Calculated properties

1. ordered In0.375Al0.625P [Cm], Ga incorporated on the Al sublattice (site 4 of 5), 1 out of 10: LDA (remark: doubtful: it includes the strain energy of another functional's geometry) substitution energy 0.47 eV
2. ordered Ga0.5Al0.5N [P3m1], O incorporated on the N sublattice (next to 3 Al and 1 Ga), 1 out of 18: r2SCAN (remark: doubtful: it includes the strain energy of another functional's geometry) substitution energy -0.05 eV
3. ordered AlP0.4As0.6 [R3m], Zn incorporated on the Al sublattice (site 3 of 5), 1 out of 15: PBEsol+D3(BJ) (remark: doubtful: it includes the strain energy of another functional's geometry) substitution energy 1.27 eV
4. InSn [Pm-3m], Al incorporated on the In sublattice, 1 out of 16: revPBE+D3(BJ) (remark: doubtful: it includes the strain energy of another functional's geometry) substitution energy 0.42 eV
5. tungsten(IV) telluride, Nb incorporated on the W sublattice in a sheet, 1 out of 12: SevenNet-0 (machine-learned potential) substitution energy -1.11 eV
6. MgPd6Au [P4/mmm], Ni incorporated on the Pd sublattice (next to 4 Au and 8 Pd), 1 out of 24: PBEsol substitution energy 0.42 eV
7. Ta5Si3 [Fmmm], As substituting for Si (9-fold site), 1 in 12: PBEsol substitution energy 1.00 eV
8. ordered SnS1.25Se0.75 [P1], Cl incorporated on the S sublattice (site 5 of 5), 1 out of 10: vdW-DF-C09 (remark: doubtful: it includes the strain energy of another functional's geometry) substitution energy -0.75 eV